Simulation summary

hexagonal Pd5Al (space group #189); r2SCAN; mean Bader effective charge QB of Pd: -0.35 e; mean Bader effective charge QB of Al: 1.76 e
monoclinic lithium orthotantalate (space group #12); r2SCAN; electron effective mass along the b axis: 0.45 m_e; effective mass of electrons at an angle of 5° to the crystallographic a axis: 1.8 m_e; electron effective mass at 5° from the normal to the ab plane: 20 m_e
scheelite-type NH4TcO4; r²SCAN+rVV10; K/G: 2.61; vl: 3.85 km/s; transverse sound velocity: 1.94 km/s; average speed of sound: 2.17 km/s; TD: 296 K; theoretical minimum κL: 0.90 W/(m K)
monoclinic MnGeSe3 (space group #11); r²SCAN+rVV10; shear modulus: 19.8 GPa; elastic modulus (E): 50.8 GPa; ν: 0.28; calculated density: 5.56 g/cm^3; bulk modulus B: 34.3 GPa; universal anisotropy: 3.8
FeNbO4 (space group C2/m); r2SCAN; avg. spin mag. moment per Fe (own + induced): 4.84 μ_B
monoclinic Ca2AgGa2 (space group #12); r2SCAN (remark: metallic, and in good metals electrons carry most of the heat); K/G: 2.06; vl: 4.20 km/s; transverse sound velocity: 2.28 km/s; average speed of sound: 2.54 km/s; TD: 263 K; theoretical minimum κL: 0.59 W/(m K)
3R β-copper thiocyanate; r2SCAN; principal EFG component Vzz at the Cu site: -2.92 ×10²¹ V/m²; asymmetry parameter η of the Cu EFG tensor: 0.00; Cu quadrupolar coupling constant CQ (absolute value): 15.6 MHz; highest pure quadrupole resonance frequency of copper: 7.78 MHz; principal EFG component Vzz at the C site: -2.53 ×10²¹ V/m²; asymmetry parameter η of the C EFG tensor: 0.00
tetragonal Sc2Ni9Sn (space group #123); r2SCAN; ρλ along the worst axis: 25.3 ×10⁻¹⁶ Ω m²; transport spin polarization: 5 %
rhombohedral CsIrCl6 (space group #166); r²SCAN+rVV10; saturation magnetisation μ_0M_s: 0.10 T; spin polarization ratio at the Fermi level: -100 %
hexagonal Sc6Sn2P (space group #189); r2SCAN; saturation magnetisation μ_0M_s: 0.24 T; spin polarization ratio at the Fermi level: -33 %
rhombohedral Ta3V3Sb2 (space group #155); r2SCAN; density of states at the Fermi level with spin-orbit coupling: 0.38 per eV per atom
hexagonal Sr7Ge3 (space group #186); r2SCAN; Bader volume averaged over Sr sites: 27.4 Å3; Bader volume averaged over Ge sites: 58.9 Å3
AgZn2Al (space group Pmm2); r2SCAN; mean atomic volume: 15 Å³/atom
CsLiSO3·2H2O (space group Cm); r2SCAN; 46 component of the elastic stiffness tensor in Voigt notation: 1.6 GPa
tetragonal La2Ir4CuSi3 (space group #115); r2SCAN (remark: metallic, and in good metals electrons carry most of the heat); K/G: 2.96; vl: 4.72 km/s; transverse sound velocity: 2.28 km/s; average speed of sound: 2.56 km/s; TD: 293 K; theoretical minimum κL: 0.76 W/(m K)
orthorhombic ordered LaSb0.75As0.25 (space group #65); HSE06; computed fundamental gap including spin–orbit effects: 0.00 eV
TmCu4Al8 (space group I4/mmm); r2SCAN; ρλ along the worst axis: 17.9 ×10⁻¹⁶ Ω m²
CeAc2CrO6 (space group Fm-3m); r²SCAN+U; cerium 5d density of states at the Fermi energy per eV per cerium atom: 0.001; cerium 4f density of states at the Fermi energy per eV per cerium atom: 1.60; chromium 3d density of states at the Fermi energy per eV per chromium atom: 0.00; actinium 6d density of states at the Fermi energy per eV per actinium atom: 0.052; actinium 5f density of states at the Fermi energy per eV per actinium atom: 0.009; oxygen 2p density of states at the Fermi energy per eV per oxygen atom: 0.001
trigonal YAgCdCl6 (space group #163); r²SCAN+rVV10; mean energy of the filled chlorine 3p states measured from the valence band edge: -2.40 eV
rhombohedral La6RuRh2Ir (space group #146); r2SCAN; ratio of absorption cross-section to particle volume for a small sphere suspended in water at wavelengths of 400 to 700 nm: 13 μm²/μm³; ratio of absorption cross-section to particle volume for a small sphere suspended in water at wavelengths of 700 to 1350 nm: 5.1 μm²/μm³
monoclinic SrAlSiN3 (space group #4); r2SCAN; mean Bader effective charge QB of Sr: 1.50 e; mean Bader effective charge QB of Al: 2.49 e; mean Bader effective charge QB of Si: 3.15 e; mean Bader effective charge QB of N: -2.38 e
triclinic Gd6RuCl10 (space group #2), 155Gd Mössbauer spectrum; r²SCAN+rVV10; average isomer shift relative to the SmPd3 source: 0.54 mm/s
rhombohedral Ca3MgAl8 (space group #160); r2SCAN; bulk modulus B0: 62 GPa
tetragonal La5BiTe4 (space group #139); r²SCAN+rVV10; computed bandgap energy: 0.0 eV